DFT results

Formula & Functional & dTS(ad–Pt), shortest, lowest-barrier hop [Å] & Height above the topmost atom of the clean surface at the saddle point of the lowest-barrier hop [Å] & Bader charge at the saddle point for the most favorable hop [e] & Hirshfeld spin moment (absolute value) of the diffusing adatom at the top of the lowest hopping barrier [μ_B] \\
\hline
isolated W adatom on Pt(111) under 1.5% biaxial compressive strain & r2SCAN+rVV10 & 2.31 & 1.61 & 1.09 & 0.56 \\